DFT results

| compound | system | method | remark | result |
|---|---|---|---|---|
| (100)-oriented Si0.5Ge0.5 in the 2×1 dimer reconstruction with one chemisorbed H at every dimer atom | surface Ge atom (bonded to 2 H and 2 Ge; 0.1 Å above the adsorbate-free surface's top heavy atom) beside reacted SF6 (split into F4S (with no bond to the surface) and 2 × F (on Si)), coverage 0.82 × 10¹⁴ cm⁻² | HSE06 ΔSCF on r2SCAN+rVV10 geometries | its lab check passed, but had no case like this; one random arrangement of the alloy; a 3p hole stands in for the 3d one; other products may be lower | Ge 3d5/2 XPS peak position on a binding-energy scale zeroed at the adsorbate-free surface's vacuum level and calibrated with one measured line 34.06 eV; Ge 3d5/2 BE shift from the substrate signal 0.37 eV |
| OH- and H-passivated Ge(100)-2×1 (one of each per dimer, OH lining one side of the row and H the other) | surface Ge atom (bonded to H and 3 Ge; 1.6 Å below the surface's top heavy atom; one of 4 alike) | r2SCAN ΔSCF on r2SCAN+rVV10 geometries | a 3p hole stands in for the 3d one | Ge 3d5/2 CEBE (vs. vacuum, calibrated to one measured line) 33.93 eV; Ge 3d5/2 BE shift from the substrate signal 0.09 eV; initial-state term of ΔE_B(Ge 3d5/2) relative to the substrate line -0.06 eV; final-state term of ΔE_B(Ge 3d5/2) relative to the substrate peak 0.15 eV |